Task: estimate the HSE06 on r2SCAN geometries result for an O atom (bonded to 1 Ga and 2 Zn at 1.84 to 1.97 Å) in amorphous GaZnO_x (Ga/Zn = 2/1) (quenched structure 8, no defects) (remark: such values missed their lab check; a learned potential made the glass).
Answer: quadrupole coupling C_Q of ¹⁷O 3.70 MHz

Q: What does HSE06 on r2SCAN geometries give for an O atom (bonded to 2 In and 1 Ga at 1.87 to 2.21 Å) in amorphous indium gallium zinc oxide with an atomic ratio of In:Ga:Zn = 3:1:1 (quenched structure 6, no defects) (remark: such values missed their lab check; a learned potential made the glass)?
A: The quadrupole coupling C_Q of ¹⁷O is 3.72 MHz.